Simulation summary

## ZrSeS in P3m1, no. 156, on the lattice of SnSeS
r2SCAN+D3(BJ) results
mean nearest-neighbor separation: 2.608 Å
mean distance d_avg of the 6 nearest atoms from the Zr site: 2.630 Å

## Co2InNi in Cmmm, no. 65, on the lattice of Co2PdNi
PBEsol results
mean nearest-neighbor separation: 2.507 Å
mean distance d_avg of the 12 nearest atoms from the In site: 2.542 Å

## TiSTe in P63mc, no. 186, on the lattice of MoSTe
PBE+D3(BJ) results
mean nearest-neighbor separation: 2.507 Å
mean distance d_avg of the 6 nearest atoms from the Ti site: 2.576 Å

## Bi2WO6 (bismuth tungstate) in Aea2, no. 41, +1.6% uniaxial strain along [001], other dimensions held
PBEsol results
mean nearest-neighbor separation: 1.993 Å
distance from tungsten to the closest atom in its first coordination shell: 1.799 Å
longest W–X distance (X = first-shell neighbor): 1.865 Å

## Pb2Zr2P3Cl3 in P-6m2, no. 187, on the lattice of Pb2Ti2P3Cl3
PBE results
mean nearest-neighbor separation: 2.665 Å
mean distance d_avg of the 7 nearest atoms from the Zr site: 2.630 Å

## NbSTe in P-6m2, no. 187, +1.2% shear strain between [1-100] and [0001]
r2SCAN+D3(BJ) results
mean nearest-neighbor separation: 2.638 Å
distance from niobium to the closest atom in its first coordination shell: 2.502 Å
longest Nb–X distance (X = first-shell neighbor): 2.777 Å

## Ga2AlAs3 in Imm2, no. 44, on the lattice of Ga2AlP3
PBE results
mean nearest-neighbor separation: 2.382 Å
mean distance d_avg of the 4 nearest atoms from the As site: 2.384 Å

## Li2NbTaO6 in R3, no. 146, on the lattice of Li2NbBiO6
LDA results
mean nearest-neighbor separation: 1.965 Å
mean distance d_avg of the 6 nearest atoms from the Ta site: 2.004 Å

## LaZrBr2, 2D form, +1.2% biaxial strain in its plane
PBE results
mean nearest-neighbor separation: 2.939 Å
thickness between the outermost atoms: 6.623 Å
distance from bromine to the closest atom in its first coordination shell: 2.828 Å
longest Br–X distance (X = first-shell neighbor): 3.051 Å

## Nb (niobium)
PBEsol results
remark: doubtful
mean nearest-neighbor separation: 2.829 Å
mean distance d_avg of the 8 nearest atoms from the Nb site: 2.829 Å

## Hf3Ti4N7 in Immm, no. 71, +2.4% shear strain between [100] and [010]
PBE results
mean nearest-neighbor separation: 2.159 Å
distance from nitrogen to the closest atom in its first coordination shell: 2.127 Å
longest N–X distance (X = first-shell neighbor): 2.265 Å

## Nb2RuAg in P4/mmm, on the lattice of Nb2RuCu
r2SCAN results
mean nearest-neighbor separation: 2.693 Å
mean distance d_avg of the 12 nearest atoms from the Ag site: 2.870 Å